Simulation summary

PET-MAD-S 1.6 (machine-learned potential) predicts that LuRhPtAu (Pmmm) has a lowest optical phonon at the zone centre (negative if imaginary) of 105.8 cm⁻¹.
DFT (PBEsol) gives Y3PS2 (P-3m1) a lowest optical phonon at the zone centre (negative if imaginary) of 114.3 cm⁻¹, a resistivity from phonons at 300 K (in the basal plane) of 18.26 μΩ cm, a resistivity from phonons at 300 K (along c) of 18.00 μΩ cm, an electron-phonon coupling constant λ of 0.419 and an electrons' mean free path at 300 K of 7.510 nm.
PET-OMat-S (machine-learned potential) gives Ta2Nb3VN6 (P-6m2) a lowest optical phonon at the zone centre (negative if imaginary) of 63.76 cm⁻¹.
MACE-MPA-0 (machine-learned potential) gives Pd10ZnAg (C2/m) a lowest optical phonon at the zone centre (negative if imaginary) of 80.19 cm⁻¹.